DFT results

single gas-phase pair of neutral O and Si atoms, head-on impact, CM-frame energies, lowest electronic state obtained / scalar-relativistic ωB97M-V (remark: not checked against measurements) / minimum interatomic separation R_min in a collision at 1 eV 1.132 angstrom / minimum interatomic separation R_min in a collision at 3 eV 1.107 angstrom / minimum interatomic separation R_min in a collision at 10 eV 1.039 angstrom / minimum interatomic separation R_min in a collision at 30 eV 0.924 angstrom / minimum interatomic separation R_min in a collision at 100 eV 0.728 angstrom / minimum interatomic separation R_min in a collision at 300 eV 0.499 angstrom
single gas-phase pair of neutral In and Tl atoms, head-on impact, CM-frame energies, lowest electronic state obtained / scalar-relativistic Hartree-Fock (remark: not checked against measurements) / minimum interatomic separation R_min in a collision at 300 eV 1.032 angstrom / minimum interatomic separation R_min in a collision at 1000 eV 0.770 angstrom / minimum interatomic separation R_min in a collision at 3000 eV 0.566 angstrom
single gas-phase pair of neutral Ni and Y atoms, head-on impact, CM-frame energies, lowest electronic state obtained / scalar-relativistic CCSD(T) (remark: not checked against measurements; less sure, as one determinant describes the pair poorly) / minimum interatomic separation R_min in a collision at 30 eV 1.240 angstrom / minimum interatomic separation R_min in a collision at 100 eV 1.006 angstrom
single gas-phase pair of neutral Nb and Ba atoms, head-on impact, CM-frame energies, lowest electronic state obtained / scalar-relativistic r²SCAN (remark: not checked against measurements) / minimum interatomic separation R_min in a collision at 1000 eV 0.711 angstrom / minimum interatomic separation R_min in a collision at 3000 eV 0.510 angstrom
single gas-phase pair of neutral Ni and Se atoms, head-on impact, CM-frame energies, lowest electronic state obtained / scalar-relativistic LDA (remark: not checked against measurements) / minimum interatomic separation R_min in a collision at 1000 eV 0.567 angstrom / minimum interatomic separation R_min in a collision at 3000 eV 0.3955 angstrom
single gas-phase pair of neutral Kr and Bi atoms, head-on impact, CM-frame energies, lowest electronic state obtained / scalar-relativistic CCSD(T) (remark: not checked against measurements; lacks spin-orbit coupling, which matters here) / minimum interatomic separation R_min in a collision at 1 eV 2.833 angstrom / minimum interatomic separation R_min in a collision at 3 eV 2.360 angstrom / minimum interatomic separation R_min in a collision at 10 eV 1.933 angstrom / minimum interatomic separation R_min in a collision at 30 eV 1.605 angstrom / minimum interatomic separation R_min in a collision at 100 eV 1.264 angstrom
single gas-phase pair of neutral Cl and Pb atoms, head-on impact, CM-frame energies, lowest electronic state obtained / scalar-relativistic Hartree-Fock (remark: not checked against measurements; lacks spin-orbit coupling, which matters here) / minimum interatomic separation R_min in a collision at 1 eV 1.941 angstrom / minimum interatomic separation R_min in a collision at 3 eV 1.852 angstrom / minimum interatomic separation R_min in a collision at 10 eV 1.671 angstrom / minimum interatomic separation R_min in a collision at 30 eV 1.437 angstrom / minimum interatomic separation R_min in a collision at 100 eV 1.133 angstrom
single gas-phase pair of neutral P and Ir atoms, head-on impact, CM-frame energies, lowest electronic state obtained / scalar-relativistic ωB97M-V (remark: not checked against measurements; lacks spin-orbit coupling, which matters here) / minimum interatomic separation R_min in a collision at 1 eV 1.593 angstrom / minimum interatomic separation R_min in a collision at 3 eV 1.545 angstrom / minimum interatomic separation R_min in a collision at 10 eV 1.434 angstrom / minimum interatomic separation R_min in a collision at 30 eV 1.269 angstrom / minimum interatomic separation R_min in a collision at 100 eV 1.039 angstrom / minimum interatomic separation R_min in a collision at 300 eV 0.815 angstrom
an isolated pair of neutral H and In atoms, lowest electronic state found, head-on collision, by centre-of-mass energy / scalar-relativistic r²SCAN (remark: not checked against measurements) / minimum interatomic separation R_min in a collision at 1000 eV 0.1993 angstrom / minimum interatomic separation R_min in a collision at 3000 eV 0.1067 angstrom
single gas-phase pair of neutral Cl and Rh atoms, head-on impact, CM-frame energies, lowest electronic state obtained / scalar-relativistic CCSD(T) (remark: not checked against measurements) / minimum interatomic separation R_min in a collision at 1 eV 1.670 angstrom / minimum interatomic separation R_min in a collision at 3 eV 1.601 angstrom / minimum interatomic separation R_min in a collision at 10 eV 1.452 angstrom / minimum interatomic separation R_min in a collision at 30 eV 1.254 angstrom / minimum interatomic separation R_min in a collision at 100 eV 1.009 angstrom / minimum interatomic separation R_min in a collision at 300 eV 0.794 angstrom
single gas-phase pair of neutral Cr and Sr atoms, head-on impact, CM-frame energies, lowest electronic state obtained / scalar-relativistic r²SCAN (remark: not checked against measurements) / minimum interatomic separation R_min in a collision at 1 eV 2.296 angstrom / minimum interatomic separation R_min in a collision at 3 eV 1.929 angstrom / minimum interatomic separation R_min in a collision at 10 eV 1.582 angstrom / minimum interatomic separation R_min in a collision at 30 eV 1.315 angstrom / minimum interatomic separation R_min in a collision at 100 eV 1.039 angstrom / minimum interatomic separation R_min in a collision at 300 eV 0.806 angstrom
an isolated pair of neutral He and F atoms, lowest electronic state found, head-on collision, by centre-of-mass energy / scalar-relativistic ωB97M-V (remark: not checked against measurements) / minimum interatomic separation R_min in a collision at 1 eV 1.388 angstrom / minimum interatomic separation R_min in a collision at 3 eV 1.132 angstrom / minimum interatomic separation R_min in a collision at 10 eV 0.836 angstrom / minimum interatomic separation R_min in a collision at 30 eV 0.564 angstrom / minimum interatomic separation R_min in a collision at 100 eV 0.3816 angstrom / minimum interatomic separation R_min in a collision at 300 eV 0.2486 angstrom
single gas-phase pair of neutral O and Sb atoms, head-on impact, CM-frame energies, lowest electronic state obtained / scalar-relativistic Hartree-Fock (remark: not checked against measurements) / minimum interatomic separation R_min in a collision at 1000 eV 0.4712 angstrom / minimum interatomic separation R_min in a collision at 3000 eV 0.3038 angstrom
single gas-phase pair of neutral As and Hg atoms, head-on impact, CM-frame energies, lowest electronic state obtained / scalar-relativistic ωB97M-V (remark: not checked against measurements) / minimum interatomic separation R_min in a collision at 1 eV 2.205 angstrom / minimum interatomic separation R_min in a collision at 3 eV 1.953 angstrom / minimum interatomic separation R_min in a collision at 10 eV 1.692 angstrom / minimum interatomic separation R_min in a collision at 30 eV 1.443 angstrom / minimum interatomic separation R_min in a collision at 100 eV 1.172 angstrom / minimum interatomic separation R_min in a collision at 300 eV 0.935 angstrom
single gas-phase pair of neutral Nb and I atoms, head-on impact, CM-frame energies, lowest electronic state obtained / scalar-relativistic ωB97M-V (remark: not checked against measurements) / minimum interatomic separation R_min in a collision at 1 eV 2.045 angstrom / minimum interatomic separation R_min in a collision at 3 eV 1.961 angstrom / minimum interatomic separation R_min in a collision at 10 eV 1.783 angstrom / minimum interatomic separation R_min in a collision at 30 eV 1.553 angstrom / minimum interatomic separation R_min in a collision at 100 eV 1.251 angstrom / minimum interatomic separation R_min in a collision at 300 eV 0.969 angstrom
an isolated pair of neutral In and Pb atoms, lowest electronic state found, head-on collision, by centre-of-mass energy / scalar-relativistic r²SCAN (remark: not checked against measurements; lacks spin-orbit coupling, which matters here) / minimum interatomic separation R_min in a collision at 1 eV 2.162 angstrom / minimum interatomic separation R_min in a collision at 3 eV 2.033 angstrom / minimum interatomic separation R_min in a collision at 10 eV 1.810 angstrom / minimum interatomic separation R_min in a collision at 30 eV 1.565 angstrom / minimum interatomic separation R_min in a collision at 100 eV 1.286 angstrom
single gas-phase pair of neutral Be and Sb atoms, head-on impact, CM-frame energies, lowest electronic state obtained / scalar-relativistic LDA (remark: not checked against measurements) / minimum interatomic separation R_min in a collision at 1 eV 1.682 angstrom / minimum interatomic separation R_min in a collision at 3 eV 1.576 angstrom / minimum interatomic separation R_min in a collision at 10 eV 1.358 angstrom / minimum interatomic separation R_min in a collision at 30 eV 1.086 angstrom / minimum interatomic separation R_min in a collision at 100 eV 0.804 angstrom / minimum interatomic separation R_min in a collision at 300 eV 0.584 angstrom
an isolated pair of neutral He and Ba atoms, lowest electronic state found, head-on collision, by centre-of-mass energy / scalar-relativistic MP2 (remark: not checked against measurements) / minimum interatomic separation R_min in a collision at 1000 eV 0.2953 angstrom / minimum interatomic separation R_min in a collision at 3000 eV 0.1715 angstrom
single gas-phase pair of neutral H and Fe atoms, head-on impact, CM-frame energies, lowest electronic state obtained / scalar-relativistic PBE0 (remark: not checked against measurements) / minimum interatomic separation R_min in a collision at 1 eV 1.063 angstrom / minimum interatomic separation R_min in a collision at 3 eV 0.974 angstrom / minimum interatomic separation R_min in a collision at 10 eV 0.807 angstrom / minimum interatomic separation R_min in a collision at 30 eV 0.618 angstrom / minimum interatomic separation R_min in a collision at 100 eV 0.4265 angstrom / minimum interatomic separation R_min in a collision at 300 eV 0.2821 angstrom
single gas-phase pair of neutral Mg and Ti atoms, head-on impact, CM-frame energies, lowest electronic state obtained / scalar-relativistic r²SCAN (remark: not checked against measurements) / minimum interatomic separation R_min in a collision at 300 eV 0.628 angstrom / minimum interatomic separation R_min in a collision at 1000 eV 0.4194 angstrom / minimum interatomic separation R_min in a collision at 3000 eV 0.2638 angstrom
single gas-phase pair of neutral Sr and Re atoms, head-on impact, CM-frame energies, lowest electronic state obtained / scalar-relativistic Hartree-Fock (remark: not checked against measurements; lacks spin-orbit coupling, which matters here) / minimum interatomic separation R_min in a collision at 3 eV 2.364 angstrom / minimum interatomic separation R_min in a collision at 10 eV 1.811 angstrom / minimum interatomic separation R_min in a collision at 30 eV 1.496 angstrom / minimum interatomic separation R_min in a collision at 100 eV 1.196 angstrom
an isolated pair of neutral Be and C atoms, lowest electronic state found, head-on collision, by centre-of-mass energy / scalar-relativistic Hartree-Fock (remark: not checked against measurements) / minimum interatomic separation R_min in a collision at 1 eV 1.217 angstrom / minimum interatomic separation R_min in a collision at 3 eV 1.144 angstrom / minimum interatomic separation R_min in a collision at 10 eV 0.989 angstrom / minimum interatomic separation R_min in a collision at 30 eV 0.728 angstrom / minimum interatomic separation R_min in a collision at 100 eV 0.4592 angstrom / minimum interatomic separation R_min in a collision at 300 eV 0.2942 angstrom
single gas-phase pair of neutral Rh and W atoms, head-on impact, CM-frame energies, lowest electronic state obtained / scalar-relativistic PBE0 (remark: not checked against measurements; lacks spin-orbit coupling, which matters here) / minimum interatomic separation R_min in a collision at 1 eV 1.717 angstrom / minimum interatomic separation R_min in a collision at 3 eV 1.662 angstrom / minimum interatomic separation R_min in a collision at 10 eV 1.542 angstrom / minimum interatomic separation R_min in a collision at 30 eV 1.378 angstrom / minimum interatomic separation R_min in a collision at 100 eV 1.159 angstrom
single gas-phase pair of neutral Cr and Kr atoms, head-on impact, CM-frame energies, lowest electronic state obtained / scalar-relativistic PBE0 (remark: not checked against measurements) / minimum interatomic separation R_min in a collision at 1 eV 2.277 angstrom / minimum interatomic separation R_min in a collision at 3 eV 1.972 angstrom / minimum interatomic separation R_min in a collision at 10 eV 1.642 angstrom / minimum interatomic separation R_min in a collision at 30 eV 1.349 angstrom / minimum interatomic separation R_min in a collision at 100 eV 1.051 angstrom / minimum interatomic separation R_min in a collision at 300 eV 0.806 angstrom